a single F adatom on Mo(110); transition-state theory on PBEsol with r2SCAN+rVV10's prefactor (remark: the same calculation in r2SCAN+rVV10 missed its lab check on barriers); rate constant k_hop(25 °C) per path, second easiest direction: 2.3e+07 s⁻¹; rate constant k_hop(100 °C) per path, second easiest direction: 2.7e+08 s⁻¹; rate constant k_hop(250 °C) per path, second easiest direction: 4.4e+09 s⁻¹; rate constant k_hop(400 °C) per path, second easiest direction: 2.1e+10 s⁻¹
a single Cl adatom on bare AlN(10-10); transition-state theory on rev-vdW-DF2 with r2SCAN+rVV10's prefactor (remark: the same calculation in r2SCAN+rVV10 missed its lab check on barriers); rate constant k_hop(25 °C) per path, second easiest direction: 2.5e-13 s⁻¹; rate constant k_hop(100 °C) per path, second easiest direction: 3.1e-08 s⁻¹; rate constant k_hop(250 °C) per path, second easiest direction: 0.020 s⁻¹; rate constant k_hop(400 °C) per path, second easiest direction: 33 s⁻¹